Crystal & System & Functional & Remark & Result \\
\hline
clean Mo(110) & H2O adsorbed on a full inhibitor layer of bis(dimethylamino)dimethylsilane (bound by SiMe2(NMe2)2 → SiC6H17N2* + ½ H2; 2.0 per nm²), surface cell area 1.54 nm² & r2SCAN+rVV10 & includes a rearrangement of the surface & closest approach of the molecule's O to any surface Mo atom 2.33 Å; closest approach of the molecule's H to any surface N atom 1.57 Å; maximum relative elongation of the molecule's O–H bonds on adsorption 10 %; net Bader charge of the adsorbed molecule -0.07 e \\
amorphous MoO3 surface bearing 4.1 OH groups per square nanometer, a model of the native oxide on Mo metal & RuO4 adsorbed, surface cell area 1.46 nm² & r2SCAN+rVV10 & one patch of a glass that a learned potential made & closest approach of the molecule's O to any surface Mo atom 2.93 Å; net Bader charge of the adsorbed molecule -0.01 e \\